Calculated properties

## BaSrGe4P4 in P2/m
rVV10 results
atomic volume: 24.2 Å³ per atom

## WCu6Sn in P4/mmm
PBEsol results
E_form: 0.23 eV atom⁻¹

## TaNbSi4 in Cm
MS2 results
electronic density of states near the Fermi level (within about 0.2 eV): 0.552 states/eV per atom

## Be4Te3Se in Amm2, +3% biaxial strain in the (010) plane
GFN1-xTB (tight binding) results
lowest q = 0 optical phonon frequency ν_opt (minus sign if imaginary): 45.37 cm^-1

## HfTi2Pt4Sb4 in I-42m
PBEsol results
remark: doubtful
directional harmonic mean hole mass ⟨1/mh*⟩⁻¹: 0.701 mₑ

## Cu2TlAlSeS3 in P1
PBEsol results
remark: without LO-TO splitting
highest phonon wavenumber at q = 0 (without LO–TO splitting): 406 cm^-1

## TaNi2B2 in I4/mmm
rMS-RPBEl results
atomic volume: 9.6 Å³ per atom

## γ′-Fe4N in Pm-3m
PBEsol results
remark: doubtful: the result may have an error that comes from the set-up or the analysis
maximum phonon frequency at Γ (simulation cell): 703.4 cm^-1